Calculated properties

Crystal; Symmetry; System; Theory; Remark; Result
CTa2; P-3m1; Al_i center; PBEsol on r2SCAN geometries; not checked against measurements; heat of solution of Al from bulk aluminum 5.12 eV
MoSi2; I4/mmm; Ta_Si center, chemical potentials bounded by the elemental phases or spontaneous vacancy formation, competing compounds not considered; PBEsol on r2SCAN geometries; "not checked against measurements; may not be converged with the cell's size"; "solution energy of Ta under Mo-rich conditions, relative to bulk Ta 1.66 eV; solution energy of Ta under Si-rich conditions, relative to bulk Ta 2.56 eV"